Task: estimate the r2SCAN result for ordered Zn0.25Cd0.75S0.25Se0.25Te0.5 (Pm, monoclinic) (remark: doubtful: it includes the strain energy of another functional's geometry).
Answer: alloy formation enthalpy from the Amm2 parent compounds Cd4SSeTe2 and Zn4SSeTe2 13.02 meV atom⁻¹